Calculated properties

amorphous Ru<sub>50</sub>Ti<sub>50</sub> with one added Pt atom, largest interstitial voids as initial sites, relaxed, arithmetic mean over sites
functional: r2SCAN
remark: a learned potential made the glass
QTAIM charge of Pt at the saddle point of the hop with the smallest migration barrier: -1.46 e
atoms-in-molecules (AIM) volume of Pt at the saddle of the easiest diffusion jump: 22.1 Å^3
atomic magnetic moment of Pt at the saddle of the minimum-barrier hop: 0 μB
shortest interatomic distance to Pt at the saddle point of the minimum-barrier jump: 2.44 Å

Mo<sub>3</sub>Si (Pm-3n, #223), Pt interstitial (Pt<sub>i</sub>)
functional: r2SCAN
partial charge on platinum from Bader analysis: -2.15 e
local magnetic moment on Pt: 0 μB
defect relaxation volume: 25.1 Å^3
shortest Pt-Si interatomic distance: 2.14 Å
shortest Pt-Mo interatomic distance: 2.50 Å

AlOs (Pm-3m, #221), vacancy-assisted Pt migration, on the Al sublattice, in a pair with one Al vacancy
functional: r2SCAN
QTAIM (Bader) net atomic charge of Pt at the saddle point: -1.63 e
magnetic moment of Pt at the transition state: 0 μB
relaxation volume ΔV<sub>rel</sub> at the transition state: 6.5 Å^3
closest Pt-Al contact in the saddle-point configuration: 2.57 Å
closest Pt-Os contact in the saddle-point configuration: 2.70 Å

an extra Pt atom in amorphous Ru50Zr50, relaxed from the largest voids, mean over sites
functional: r2SCAN
remark: a learned potential made the glass
QTAIM charge of Pt at the equilibrium position: -1.71 e
volume assigned to platinum at rest by Bader partitioning of the charge density: 24.6 Å^3
local moment on the Pt atom at its resting site: 0 μB
relaxed NN distance around Pt: 2.67 Å

NNb<sub>2</sub> (P-31m, #162), vacancy-assisted Pt migration, on the Nb sublattice, in a pair with one Nb vacancy
functional: r2SCAN
Bader charge on Pt in the most stable configuration: -0.84 e
Pt magnetic moment in the lowest-energy configuration: 0 μB
relaxation volume in the lowest-energy state: -3.8 Å^3
shortest Pt-N distance in the lowest-energy state: 2.26 Å
shortest Pt-Nb distance in the lowest-energy state: 2.71 Å

amorphous W<sub>39</sub>Si<sub>23</sub>N<sub>38</sub> with one added Pt atom, largest interstitial voids as initial sites, relaxed, arithmetic mean over sites
functional: r2SCAN
remark: a learned potential made the glass
QTAIM charge of Pt at the saddle point of the hop with the smallest migration barrier: -0.74 e
atoms-in-molecules (AIM) volume of Pt at the saddle of the easiest diffusion jump: 21.4 Å^3
atomic magnetic moment of Pt at the saddle of the minimum-barrier hop: 0 μB
shortest interatomic distance to Pt at the saddle point of the minimum-barrier jump: 2.15 Å

RuSi (Pm-3m, #221), vacancy-assisted Pt migration, on the Ru sublattice, in a pair with one Ru vacancy
functional: r2SCAN
Bader charge on Pt in the most stable configuration: -1.34 e
Pt magnetic moment in the lowest-energy configuration: 0 μB
relaxation volume in the lowest-energy state: -1.7 Å^3
shortest Pt-Si distance in the lowest-energy state: 2.55 Å
shortest Pt-Ru distance in the lowest-energy state: 2.89 Å

Pt(111)/monoclinic HfO<sub>2</sub>(010)/Pt(111) stack, Pt atom (bonded to 1 C at 1.98 Å, 6 Pt at 2.70 to 3.08 Å and 1 Hf at 3.06 Å; bonded to the added C; 0.3 Å outside the electrode's outer plane) at C on O's site (1.3 Å outside the electrode's outer plane) in a stack
functional: r2SCAN
remark: one small model of the interface; atoms move off their sites
Pt Bader charge (ground state): -0.07 e